Computed values

Calculations on gaseous SnBrI3 (name: bromotriiodotin) with ωB97M-V//ωB97X-D3(BJ) (remark: not checked against measurements) yield a vertical ionisation energy (VIE) of 9.77 eV, an AIE of 9.32 eV and an AEA of 2.72 eV.
With HSE06 hybrid DFT, we obtain for a Ga vacancy near the interface of amorphous SiO2 on amorphous InGaZnO4 (model 2) (2.4 Å into the amorphous InGaZnO4 from interface 1) (remark: one site in one model; a metastable level; the defect moves or rebonds away from this site; includes a wider rearrangement of the stack; this method missed its lab check) an E_t − E_v (-2/-3), a-InGaZnO4 of 1.39 eV.
With PBE0-D3(BJ)/SMD//B3LYP-D4 with no outer waters, we obtain for the aqueous conversion of [Cd(CH2N5)(H2O)5]⁺ (distorted octahedral, singlet, ligand bound by 1 ring N) to [Cd(CH2N5)(H2O)5]⁺ (octahedral, singlet, ligand bound by 1 ring N) (ligand, in any protonation state: 5-aminotetrazolate) (remark: not checked against measurements) a ΔG° at 25 °C of -2.7 kJ/mol.
With r2SCAN+rVV10, we obtain for the reaction Ru(tmm)(CO)3 → Ru(tmm)(CO)2* + CO* (Ru(tmm)(CO)3 = tricarbonyl(trimethylenemethane)ruthenium) at a full inhibitor layer of C6H6 (bound by C6H6 → C6H6*; 2.5 per nm²), less one molecule per cell, on bare ruthenium(0001) (1.57 nm² supercell) a transition-state Ru-C distance of the reacting pairs, shorter of the two of 2.00 Å, a longer of the two Ru-C distances involved in the reaction at the transition state of 2.68 Å and an interatomic distance of the reacting Ru–Ru pair in the TS geometry of 2.79 Å.
With scalar-relativistic r2SCAN, we obtain for an isolated neutral N–Nb atom pair (head-on approach along the lowest potential curve found, at the stated c.m. energy) (remark: not checked against measurements) a turning-point distance for a collision energy of 1000 eV of 0.4176 Å and a turning-point distance for a collision energy of 3000 eV of 0.2702 Å.
Calculations on the reaction SiH(CF3)(g) + e⁻ → SiH(g) + CF3⁺(g) + 2e⁻ with PBE0-D3(BJ)//ωB97X-D3(BJ) (remark: not checked against measurements) yield a thermochemical threshold E_th(0 K) of 11.93 eV.
With DLPNO-CCSD(T)/CBS//B3LYP-D4 plus ωB97M-V/SMD solvation, we obtain for the aqueous cleavage of the Si-O bond of Si(OH)3-OPO(OH)2 (a cluster model of phosphosilicate glass) by HF with H3O⁺ (explicit solvation by 3 extra waters, 1 molar etchant in preassociated form, associative channel) (remark: this method missed its lab check) an overall free-energy barrier ΔG‡ (25 °C, largest climb from the reactants or any earlier minimum) of 39.9 kJ/mol and a log10 of the Eyring rate constant per bond (s⁻¹) at 25 °C and 1 M preassociated etchant of 5.8.
With RPBE on r2SCAN geometries, we obtain for Li on Al's site in CuAl2 (I4/mcm) (remark: not checked against measurements) a dissolution energy of Li with elemental bulk Li and Al as reference states of 0.08 eV.
With r2SCAN meta-GGA, we obtain for an interstitial N2 molecule in amorphous In-Ga-Zn oxide (In:Ga:Zn = 4:1:1) (at a site beside a void where it rests at charge 0 as an N2 molecule, with N bonded to Zn at 2.42 Å, and N bonded to no metal, Fermi level at the conduction band minimum, against N2 gas) (remark: a learned potential made the glass; not checked against measurements; without dispersion; one site in one model) an E_form, charge state 0 of 0.91 eV.
With rev-vdW-DF2//r2SCAN+rVV10, we obtain for the ligand transfer O* + CCl4 → O-CCl3* + Cl*, which hands Cl to a top Mg atom (originally bonded to 5 O) on clean (100) surface of MgO (1.41 nm² surface cell) (remark: not checked against measurements) an E_ads before reaction (negative = bound) of -0.40 eV.
With DD-PBE0, we obtain for two H at a single O vacancy site in amorphous In Ga Zn oxide with In, Ga and Zn in the atomic ratio 1:2:1 (E_F = E_C, with ½O2 and ½H2 as reference states) (remark: a learned potential made the glass; not checked against measurements) a standard deviation of the formation energy over sites, charge state +2 of 0.31 eV and a standard deviation of the formation energy over sites, charge state 0 of 0.32 eV.
With r2SCAN+rVV10, we obtain for Y-doped wurtzite Al0.67Sc0.33N with Y on 8.33% of cation sites ((0001) film, ε_xx = ε_yy = -3%, single SQS cell (Al28Sc16Y4N48)) a theoretical density of 3.689 g/cm³, an effective polar optical phonon frequency in the plane normal to c of 597 cm^-1 and an effective polar phonon frequency for E ∥ c of 507 cm^-1.
With r2SCAN meta-GGA, we obtain for Y-doped wurtzite AlN with Y on 33.3% of cation sites ((0001) film, ε_xx = ε_yy = +2%, single SQS cell (Al32Y16N48)) (remark: the same calculation in r2SCAN+rVV10 missed its lab check) a high-frequency dielectric constant perpendicular to the c axis of 5.17 and an extraordinary component of the high-frequency dielectric tensor, E ∥ c of 5.25.
Calculations on amorphous InGaZnO4 (cooled at 270 K/ps) with HISS (remark: a learned potential made the glass; larger cells give narrower gaps) yield a theoretical bandgap with tail states included of 3.32 eV.
With G₀W₀@r2SCAN + r2SCAN relaxation energies, we obtain for W on Dy's site in Dy2O3 (Ia-3) (on the 8a site with 6 O neighbours at a mean 2.28 Å) (remark: spin-orbit coupling matters here, and is left out; less sure for a partly filled d or f shell; the host's gap may be too narrow; not converged with the cell's size; not checked against measurements) an ε(3+/2+) − E_v of 2.84 eV.
Calculations on a surface Si atom (bonded to 3 Si, and to C of the adsorbate; 0.2 Å below the adsorbate-free surface's top heavy atom) beside reacted AlEt3 (split into C4H10Al (on Si) and C2H5 (on Si)) on adsorbate-free Si(100) with buckled Si-Si dimers in a p(2×2) arrangement (coverage = 0.85/nm2) with r2SCAN on r2SCAN+rVV10 geometries (remark: other products may be lower) yield a ground-state Bader charge of Si of 0.90 e and a q_Bader(Si) with the core hole (hole charge included) of -0.62 e.
With GGA-PBEsol, we obtain for Y-doped wurtzite Al0.75Sc0.25N with Y on 8.33% of cation sites ((0001) film, +3% biaxial strain, one Al32Sc12Y4N48 SQS, single-domain) (remark: the same calculation in r2SCAN+rVV10 missed its lab check) an effective d33 of a film clamped by its substrate, along the film normal of 25.61 pm/V.
With scalar-relativistic LDA, we obtain for an isolated neutral Li–Bi atom pair (head-on approach along the lowest potential curve found, at the stated c.m. energy) (remark: not checked against measurements; lacks spin-orbit coupling, which matters here) a turning-point distance for a collision energy of 1 eV of 1.817 Å, a turning-point distance for a collision energy of 3 eV of 1.652 Å, a turning-point distance for a collision energy of 10 eV of 1.352 Å, a turning-point distance for a collision energy of 30 eV of 1.076 Å and a turning-point distance for a collision energy of 100 eV of 0.801 Å.
Calculations on Al(CH3CH(CH2)CH3)3 adsorbed on Al/Ir-terminated IrAl(110) with r2SCAN+rVV10//rev-vdW-DF2 (remark: the same calculation in rev-vdW-DF2 missed its lab check) yield an adsorbate binding energy (negative = attractive) of -2.09 eV and a formation energy, ΔE_form, using solid Al, CH4 gas and H2 gas as references of 6.67 eV.
Calculations on Si2H6 adsorbed on Si-terminated MnP-type RhSi(011) (axes b < a < c) with RPBE//rev-vdW-DF2 (remark: the same calculation in rev-vdW-DF2 missed its lab check; some starts fell apart, so it may be short-lived) yield an adsorbate binding energy (negative = attractive) of 0.09 eV and a formation energy ΔE_f with respect to gaseous SiH4 and H2 of 0.21 eV.
With r2SCAN with half a core hole, we obtain for a hydroxyl's O at interstitial H (charge +1) in amorphous oxide with a metal composition of In:Ga:Zn = 1:1:2 (remark: such values missed their lab check; a learned potential made the glass; some sites include a lasting rearrangement of the glass) an average O K-edge NEXAFS onset energy (3 sites each bonded to 1 In and 2 Zn, 0.25 Mb cross-section criterion, 1 eV broadening, aligned using the experimental ZnO peak) of 533.86 eV, a mean O K-edge centroid energy for 16 sites (528–548 eV window, 1 eV broadening, calibrated against the experimental ZnO peak) of 540.03 eV, an O K-edge XANES centroid energy (min. of 16 sites, range 528–548 eV, broadening 1 eV, calibrated to the expt. ZnO peak) of 539.63 eV, an O K-edge absorption centroid (528–548 eV, 1 eV broadening, calibrated to the measured ZnO peak, maximum over 16 sites) of 540.52 eV, a site-to-site scatter of the normalized first moment of the O K-edge absorption spectrum (1σ, 16 sites) of 0.25 eV and a centre of gravity of the oxygen K-edge absorption spectrum in the range 528–548 eV (broadened by 1 eV, calibrated to the experimental ZnO peak), mean for the 3 sites with 1 Ga and 1 Zn nearest neighbours of 540.18 eV.
Calculations on a freestanding (001)-oriented rutile TiO2 (P42/mnm) film 10 cation layers thick (ε_xx = ε_yy = -2%, clean slab) with one-shot HSE06 on r2SCAN+rVV10 orbitals and geometries (remark: not checked against measurements) yield an E_surf (mean of both faces, relative to the equally strained crystal) of 1.32 J/m².
Calculations on the gas-phase dissociative ionization e⁻ + PH2Et → PHEt + H⁺ + 2 e⁻ with CCSD(T)//ωB97X-D3(BJ) (remark: not checked against measurements) yield a thermochemical threshold E_th(0 K) of 17.05 eV.
Calculations on Ni3Ti-type TiPd3 (crystal structure from r2SCAN) with r2SCAN + SOC + Boltzmann transport with a constant mean free path (remark: the same calculation in r2SCAN missed its lab check) yield a 295 K Hall concentration (unsigned, from the mean Hall coefficient) of 0.917 ×10²² cm⁻³ and a μ_H(295 K) per nm of mean free path of 1.79 cm² V⁻¹ s⁻¹.
With PBEsol (partly with r2SCAN force constants) + T-matrix and Boltzmann transport, we obtain for Si on Hf's site in monoclinic HfO2 (P21/c) (charge -2, no free-carrier scattering, 1e20 defects/cm³) (remark: the same calculation in r2SCAN missed its lab check on dopants that give free carriers; the defect's scattering is probably a little low; the host's anharmonic force constants fit less well than usual) a mean phonon-defect scattering rate at 1.5 THz (force-constant perturbation only) of 5.7 ns⁻¹, a mean phonon-defect scattering rate at 2 THz (force-constant perturbation only) of 28 ns⁻¹, a mean phonon-defect scattering rate at 3 THz (force-constant perturbation only) of 82 ns⁻¹, a mean phonon-defect scattering rate at 4 THz (force-constant perturbation only) of 65 ns⁻¹, a mean phonon-defect scattering rate at 6 THz (force-constant perturbation only) of 75 ns⁻¹ and a mean phonon-defect scattering rate at 8 THz (force-constant perturbation only) of 91 ns⁻¹.
Calculations on TiCl2 (titanium(II) chloride) (R3m, No. 160) with RPBE//rev-vdW-DF2 (remark: not checked against measurements) yield a harmonic ΔG of formation from Ti(s) + Cl2(g) at 200 °C and 1 bar Cl2 of -1.083 eV/atom, a harmonic ΔG of formation from Ti(s) + Cl2(g) at 300 °C and 1 bar Cl2 of -1.022 eV/atom and a harmonic ΔG of formation from Ti(s) + Cl2(g) at 400 °C and 1 bar Cl2 of -0.963 eV/atom.
With r2SCAN+rVV10, we obtain for single Pd adatom on a free-standing h-BN monolayer containing a single B vacancy (at its final position after adsorption) a Bader effective charge of Pd, positive for electron loss of 0.82 e, a Hirshfeld spin population of Pd, N↑ − N↓ of 0.51 μB, a total magnetic moment of 1 μB and a shortest Pd–N interatomic distance of 1.90 Å.
Calculations on the reaction Mo(cht)(CO)3 → Mo(cht)(CO)2* + CO* (Mo(cht)(CO)3 = tricarbonyl(cycloheptatriene)molybdenum) on bare TiN(100) slab (1.16 nm² supercell) with r2SCAN+rVV10 yield a net Bader charge of the reacting Mo atom at the TS of 1.32 e and a net Bader charge of the reacting C atom at the TS of 0.67 e.
Calculations on Mo on Si's site in 4H-SiC (P63mc) (in its lowest form at each charge) with r2SCAN meta-GGA (remark: not checked against measurements) yield a lowest principal value of the defect elastic dipole, q = +2, Fermi energy at the valence-band maximum (expansion positive) of 0.8 eV, a middle principal elastic dipole moment at charge +2, Fermi level at VBM (sign convention: positive expands the crystal) of 11.4 eV and a most positive principal value of the elastic dipole tensor for charge state +2, Fermi level pinned at the VBM (positive for an expansive defect) of 11.4 eV.
With r2SCAN+rVV10, we obtain for a shorted metal-ferroelectric-metal structure of Pca2_1 Hf0.5Zr0.5O2(001) with O-terminated IrO2(100) as top and bottom electrodes (4 cation planes thick, ordered alloy, rutile IrO2 strained to fit the film, abrupt single-domain model, polarization counted from cubic fluorite, polarity named as it started) (remark: not checked against measurements) a mean bulk cation–anion polar displacement along the out-of-plane direction of 0.29 Å.
With transition-state theory on optB88-vdW//r2SCAN+rVV10 (no better than guessing on published processes), we obtain for the initial uptake of bis(ethylcyclopentadienyl)ruthenium after the inhibitor trimethoxy(propyl)silane (100 Pa; a full layer wherever it stays) on bare Ru(0001) compared with AlN(0001) (0.75 ML NH2 and 0.25 ML NH3 on the top-layer Al sites) (precursor pressure at the surface 10 Pa) (remark: r2SCAN+rVV10 missed its lab check on sticking probabilities; first steps on ideal surfaces, not a film's selectivity; this approach missed its lab check on selectivity; uptake on AlN may be too low; uptake on Ru(0001) is rough) a log10 of the uptake rate ratio of Ru(0001) to AlN at 150 °C of 15.1, a log10 of the uptake rate ratio of Ru(0001) to AlN at 250 °C of 12.0 and a log10 of the uptake rate ratio of Ru(0001) to AlN at 350 °C of 9.9.
Calculations on a H–C defect pair (H_{i}–C_{N}) in sinoite (disilicon dinitride oxide) (charge 0, atom: Si with 1 O at 1.63 Å, 2 N at 1.72 to 1.73 Å and 1 C at 1.82 Å, 1.8 Å from the defect) with PBEsol ΔSCF on r2SCAN geometries (remark: such values missed their lab check; the frozen core may make Si's shifts 10 to 20% too large) yield a Si 2p BE shift vs. pristine crystal of -0.37 eV.